Computed values

Q: What does DFT-PBEsol give for CsKNb<sub>2</sub>O<sub>6</sub> (Amm2)?
A: The lowest ω<sub>opt</sub>(Γ) (< 0 if imaginary) is 95.11 1/cm, the average electronic part of the relative permittivity is 5.218 and the long-wavelength index of refraction (isotropic average) is 2.284.

Q: What does DFT-r2SCAN give for Ni<sub>12</sub>AlP<sub>3</sub> (P4/mmm) (-1.6% (100) biaxial strain)?
A: The near-Fermi-level density of states (DOS, window half-width ≈ 0.4 eV) is 0.714 states/eV per atom, the E<sub>strain</sub> is 5.445 meV per atom and the average of the two in-plane principal stresses (tension taken as positive) is -5.337 GPa.